Formula & Symmetry & experimental value & Functional & Remark & Result \\
\hline
Tl2Pa3Se8 & C2/m & - & r²SCAN+rVV10 & - & total spin moment M$_{spin}$ with spin–orbit coupling (SOC) 0.82 μB per formula unit \\
K3Sm2HoTe6 & C2/m & - & r²SCAN+rVV10 & 4f levels left out & distance to the convex hull 1 meV per atom; theoretical density 5.25 g/cc; heat of formation with spin-orbit effects included -1.649 eV/atom \\
LiCa2HgF8 & P-1 & - & HSE & - & maximum absolute site-projected moment within Hg spheres 0.35 μ_B; maximum absolute site-projected moment within F spheres 0.17 μ_B \\
Ni2 Rh1 Te4 & P$\bar{1}$ & - & r²SCAN & - & mean Ni Bader volume 13.6 Å^3; mean Rh Bader volume 18.0 Å^3; mean Te Bader volume 26.6 Å^3 \\
Mn1 P4 & Cc & - & r²SCAN & - & mean Mn Bader volume 9.9 Å^3; mean P Bader volume 15.6 Å^3 \\
RuP4 & C2/c & RuP4 (r, CdP4 type, P21/c): band gap 0.38 eV (powder, 300 to 500 K, thermal gap, twice the resistivity activation energy, resistivity vs temperature) & HSE & - & calculated band-gap energy 1.46 eV \\
Nb2 Se6 V1 & P$\bar{1}$ & - & HSE & - & calculated smallest direct band-gap energy E$_{g}$,dir 0.29 eV \\
Y2Ir5GaB2 & P4/mbm & - & r²SCAN & - & average Y Bader charge 1.74 e; average Ir Bader charge -0.82 e; average Ga Bader charge 0.59 e; average B Bader charge 0.01 e \\
lepidocrocite (FeO$_{2}$H) & Cmcm & - & r²SCAN+U & - & Fe 3d orbital occupancy per atom 5.6; occupied Fe 3d band center relative to the valence band maximum -5.66 eV; O 2p orbital occupancy per atom 5.1; occupied O 2p band center relative to the valence band maximum -3.15 eV; H 1s orbital occupancy per atom 0.4; occupied H 1s band center relative to the valence band maximum -6.88 eV \\
Ac1 In1 Mg1 Zn2 & I$\bar{4}$m2 & - & r²SCAN & - & V$_{zz}$ at the Zn nucleus 0.61 ×10²¹ V/m²; Zn quadrupolar asymmetry parameter η$_{Q}$ 0.60; Zn quadrupolar coupling constant C$_{Q}$ (absolute value) 1.81 MHz; highest Zn NQR frequency 0.511 MHz; V$_{zz}$ at the In nucleus -3.80 ×10²¹ V/m²; In quadrupolar asymmetry parameter η$_{Q}$ 0.00 \\
Ag1 Al6 Zn2 & C2/c & - & r²SCAN & - & imaginary part of the interband dielectric function at 3 eV 7.1; imaginary part of the interband dielectric function at 5 eV 1.6 \\
SrIn2As & Amm2 & - & r²SCAN+rVV10 & - & unscreened Drude plasma energy 4.35 eV; unscreened plasma energy (minimum over polarisation directions) 3.30 eV; lowest plasmon energy 12.20 eV; fraction of incident sunlight absorbed by an opaque specimen 43 %; visible light transmittance of a 10 nm film 24 %; width of the energy range where the principal components of Re ε differ in sign 0.00 eV \\
O6 Pa1 Ta1 Tl2 & Fm$\bar{3}$m & - & r²SCAN & - & calculated minimum direct band gap with spin-orbit coupling 2.03 eV \\
La2 Ni1 Pt1 Si4 & Amm2 & - & r²SCAN & - & N(E$_{F}$) with SOC 0.49 per eV per atom; cohesive energy with SOC 5.38 eV/atom \\
Sc1 Zn2 & P6$_{3}$/mmc & - & r²SCAN & - & elastic tensor component C$_{11}$ 173 GPa; elastic tensor component C$_{12}$ 56.1 GPa; elastic tensor component C$_{13}$ 49.3 GPa; elastic tensor component C$_{33}$ 171 GPa; elastic tensor component C$_{44}$ 58.3 GPa \\
Pt2 Zn1 & I4/mmm & - & r²SCAN & - & imaginary part of the interband dielectric function at 3 eV 11; imaginary part of the interband dielectric function at 5 eV 6.1 \\
B3 Co2 Ta1 & Pnma & - & r²SCAN & - & rigidity modulus 193 GPa; E-modulus 474 GPa; Poisson's ratio σ 0.23; theoretical density 10.4 g/cc; bulk modulus (K) 290 GPa; A$_{U}$ 0.11 \\
UOCl2 & Pbam & - & r²SCAN+U shifted to the HSE06 gap & - & calculated absorption onset energy minus bandgap 0.10 eV; direct absorption onset at α = 10 μm⁻¹ 4.76 eV; α$_{direct}$ at λ = 589 nm 0.00 per μm; maximum theoretical PV efficiency for a 0.5-micrometer-thick absorber (direct absorption only) 6.6 % \\
RbK3Au2Bi2 & Pm & - & r²SCAN+rVV10 & - & m*$_{DOS}$ (electrons) 0.41 m0; CB effective density of states at 300 K 6.7e+18 cm⁻³; gap to the next-higher conduction band 0.25 eV; m$_{h}$* 1.8 m0; valence-band density-of-states effective mass 2.0 m0; 300 K effective density of valence-band states N$_{V}$ 7.3e+19 cm⁻³ \\
Ca3 S8 Sc1 Y3 & R$\bar{3}$m & - & r²SCAN & - & bulk elastic modulus 69 GPa \\
BaSrHgSn & F-43m & - & r²SCAN & - & energy separation ΔE to the next valence band 0.53 eV \\
Co1 Mo1 Ni2 & I$\bar{4}$m2 & - & r²SCAN & - & imaginary part of the interband dielectric function at 0.5 eV 53; imaginary part of the interband dielectric function at 0.75 eV 53; imaginary part of the interband dielectric function at 1 eV 49; imaginary part of the interband dielectric function at 1.25 eV 45; imaginary part of the interband dielectric function at 1.5 eV 44; imaginary part of the interband dielectric function at 2 eV 42 \\
K3 Mn1 Rh3 S8 & R$\bar{3}$m & - & HSE & - & calculated band-gap energy 1.29 eV \\
K2 Mg1 Pa2 Se6 & C2/m & - & r²SCAN+rVV10 & - & m*$_{DOS}$ (electrons) 4.8 m0; CB effective density of states at 300 K 2.6e+20 cm⁻³; gap to the next-higher conduction band in the same spin channel 0.07 eV; valence-band density-of-states effective mass 29 m0; 300 K effective density of valence-band states N$_{V}$ 4e+21 cm⁻³; VB1–VB2 splitting in the spin channel of the VBM 1.89 eV \\